Calculated properties

Q: What does transition-state theory on optB88-vdW//r2SCAN+rVV10 give for tetrakis(dimethylamido)hafnium adsorbed on a full inhibitor layer of (diethylamino)trimethylsilane (bound by SiMe3(NEt2) → SiC7H18N* + ½ H2; 2.0 per nm²), less one molecule per cell, on bare W(110) surface (1.48 nm² cell) (remark: not checked against measurements; with estimated vibrations)?
A: The Arrhenius activation energy Ea,des for desorption of the intact molecule, T = 250 °C is 1.65 eV, the 150 °C rate constant for desorption as the intact molecule, as log10(k/s⁻¹) is 4.0, the 250 °C rate constant for desorption as the intact molecule, as log10(k/s⁻¹) is 7.8 and the 350 °C rate constant for desorption as the intact molecule, as log10(k/s⁻¹) is 10.3.

Task: estimate the r2SCAN result for B on Si's site next to a vacancy of Si in zinc-blende SiGe in F-43m (an ordered alloy, charge -1, Cs symmetry, local vibrational mode: the 2nd highest of 3) (remark: another spin is lower in r2SCAN).
Answer: kinetic energy distribution (KED) fraction for the B atom in the defect 0.93, fraction of the mode's kinetic energy on a Ge atom 2.15 Å from the defect's B atom (larger fraction of 2 such atoms) 0.03, fraction of the mode's kinetic energy on a Ge atom 2.15 Å from the defect's B atom (smaller fraction of 2 such atoms) 0.03 and angle between ⟨110⟩ and the displacement of the defect B atom 0 °

Task: estimate the ωB97X-D3(BJ) result for the gas-phase ligand exchange Cu(Me-amd) + AlH3 → CuH + AlH2(Me-amd) (Me-amd: N,N'-dimethylacetamidinate).
Answer: ΔS_rxn at 298 K and 1 bar -8.8 J/(mol K) and ΔZPE of reaction 3.1 kJ/mol

Q: What does scalar-relativistic r2SCAN give for an isolated neutral Cu–La atom pair (lowest electronic state found, positive if the La end is positive)?
A: The dipole moment at a separation of 1.3 Å is 6.15 D, the dipole moment at a separation of 1.4 Å is 6.29 D, the dipole moment at a separation of 1.5 Å is 6.29 D, the dipole moment at a separation of 1.6 Å is 6.22 D, the dipole moment at a separation of 1.8 Å is 5.99 D and the dipole moment at a separation of 2 Å is 5.67 D.